Computed values

According to r2SCAN meta-GGA, La₃NbN₄ [Pmn2₁, #31] has a mean Bader basin volume (La) of 24.1 Å³, a mean Bader basin volume (Nb) of 12.8 Å³ and a mean Bader basin volume (N) of 17.4 Å³.
According to r²SCAN+U, Ac₃Ni₂MnO₉ [P3̄m1, #164] has a states at Fermi level with spin-orbit coupling of 0.07 per eV per atom.
At the r2SCAN meta-GGA level, Co₅Ir [C2/m, #12] shows a plasma frequency of 6.13 eV, a rms Fermi velocity of 4.85 ×10⁵ m/s, a resistivity times mean free path of 7.34 ×10⁻¹⁶ Ω m², a lowest plasma frequency of 5.95 eV, a highest plasma frequency of 6.31 eV and a resistivity times mean free path along best axis of 6.55 ×10⁻¹⁶ Ω m².
At the r²SCAN+rVV10 level, C₁₆H₁₂NiO₁₂ [P1̄, #2] shows a nearest neighbours (H–O) of 0.97 Å, a nearest neighbours (H–C) of 1.08 Å, a nearest neighbours (C–O) of 1.21 Å, a nearest neighbours (C–C) of 1.38 Å and a nearest neighbours (Ni–O) of 2.06 Å.
At the r2SCAN meta-GGA level, La₄Ir₂Pt [I4̄2d, #122] shows a reflectance (450 nm) of 50 %, a reflectance (550 nm) of 42 %, a reflectance (633 nm) of 46 % and a reflectance (650 nm) of 50 %.
At the r²SCAN+rVV10 level, C₁₈H₁₅NO₅ [Cc, #9] shows an electron density of states mass of 13 m_e, an effective density of conduction states at 300 K of 1.2e+21 per cm³, a distance to the next conduction band of 0.00 eV, a hole density of states mass of 19 m_e, an effective density of valence states at 300 K of 2.1e+21 per cm³ and a distance to the next valence band of 0.00 eV.
According to r²SCAN+U, Cs2TlCoF6 [Immm] has a net moment of 0.00 μB per atom.
At the r2SCAN meta-GGA level, HfPd5 [C2/m] shows a permittivity at 633 nm (ε1) of 2.3 and a permittivity at 633 nm (ε2) of 23.
According to r²SCAN shifted to the HSE06 gap, PoF4 [I41/amd] has a refractive index at long wavelengths of 1.79, an electronic permittivity of 3.19, a refractive index at 589 nm of 1.82, a birefringence at long wavelengths of 0.035, a birefringence at 589 nm of 0.038 and a Abbe number of 36.
At the r2SCAN meta-GGA level, Sc₂ZnGa₅ [Pbam, #55] shows a mean Bader basin volume (Sc) of 11.1 Å³, a mean Bader basin volume (Zn) of 16.4 Å³ and a mean Bader basin volume (Ga) of 18.8 Å³.
At the r2SCAN meta-GGA level, Ti₅WAl₄ [P4/mmm, #123] shows a field gradient Vzz (W) of 4.52 ×10²¹ V/m² and a field gradient's asymmetry (W) of 0.00.
At the r²SCAN+rVV10 level, CsRbAg₂Br₄ [P4/mmm, #123] shows a volume of 33.3 Å³ per atom.
Measurements on GeP (I4mm) find a density of 4.9 g/cm³ (tetragonal high-pressure phase (distorted NaCl), quenched, X-ray density). According to r2SCAN meta-GGA, tetragonal germanium monophosphide has a shear modulus of 58.5 GPa, a Young's modulus of 143 GPa, a Poisson ratio of 0.22, a density of 4.81 g/cm³, a hydrostatic bulk modulus of 83.5 GPa and a universal anisotropy index of 1.5.
According to r2SCAN meta-GGA, Ti3SnCN [P-3m1] has a states at Fermi level with spin-orbit coupling of 0.46 per eV per atom.
At the r2SCAN meta-GGA level, YMgCu [P6̄2m, #189] shows a volume of 21.3 Å³ per atom.
At the r²SCAN+rVV10 level, BaRhBiSb [P4/nmm] shows an electrons per atom (filled shells, Ba 5p) of 6.0, a band centre from the Fermi level (filled shells, Ba 5p) of -13.74 eV, an electrons per atom (filled shells, Rh 4d) of 8.5, a band centre from the Fermi level (filled shells, Rh 4d) of -2.73 eV, an electrons per atom (filled shells, Bi 6s) of 1.8 and a band centre from the Fermi level (filled shells, Bi 6s) of -10.50 eV.
At the r²SCAN+rVV10 level, CsCaPmBr6 [P-31c] shows an electron mass (in the ab plane) of 7.7 m_e and an electron mass (along c) of 9.7 m_e.
At the r2SCAN meta-GGA level, CaPd₂Sb [R3̄m, #166] shows a plasma frequency of 5.17 eV, a rms Fermi velocity of 7.11 ×10⁵ m/s, a resistivity times mean free path of 14.3 ×10⁻¹⁶ Ω m², a lowest plasma frequency of 2.73 eV, a highest plasma frequency of 6.02 eV and a resistivity times mean free path along best axis of 11.2 ×10⁻¹⁶ Ω m².
According to r²SCAN+rVV10, Rb₂NaYCl₆ [P2₁/c, #14] has a computed band gap of 5.79 eV.
At the r2SCAN meta-GGA level, Zr₃NiRh₂Zn₃ [P6̄2m, #189] shows a unscreened plasma energy of free electrons of 3.48 eV, a least unscreened plasma energy over polarisations of 2.79 eV, a lowest plasmon of 14.72 eV, a sunlight absorbed by an opaque piece of 39 %, a daylight through a 10 nm film of 18 % and a width of hyperbolic range of 0.00 eV.
According to r²SCAN+rVV10, Ba₄TeAt₄ [C2/m, #12] has a computed band gap of 0.00 eV.
According to r2SCAN meta-GGA, BaAu₁₁Al [C2/m, #12] has a states at the Fermi level per eV per atom of its element (Ba 5d) of 0.34, a states at the Fermi level per eV per atom of its element (Au 5d) of 0.073 and a states at the Fermi level per eV per atom of its element (Al 3p) of 0.43.
At the r2SCAN meta-GGA level, Nb₄CTe₅ [C2/m, #12] shows a states at Fermi level with spin-orbit coupling of 0.30 per eV per atom.
According to r2SCAN meta-GGA, SrLa₃Au₄ [P4/mmm, #123] has a unscreened plasma energy of free electrons of 4.80 eV, a lowest plasmon of 10.72 eV, a plasmonic quality −ε1/ε2 at 633 nm of 0.59, a sunlight absorbed by an opaque piece of 37 %, a daylight through a 10 nm film of 43 % and a width of hyperbolic range of 0.00 eV.